Calculated properties

crystal  system  theory  remark  quadrupole coupling C_Q of ¹⁷O [MHz]  field-gradient asymmetry η
a-InZnO (In:Zn = 2:1)  O atom (of a hydroxyl; neighbours In at 2.21 Å (which has 5 O), In at 2.25 Å (6 O), In at 2.45 Å (6 O); H at 0.975 Å; 0.98 Å from the defect) at interstitial H (charge +1; as a hydroxyl; nearest metals In at 2.6 Å, In at 2.6 Å, In at 2.6 Å, In at 2.7 Å and Zn at 2.8 Å)  LAK on r2SCAN geometries  such values missed their lab check; a learned potential made the glass; includes a lasting rearrangement of the glass  -6.72  0.28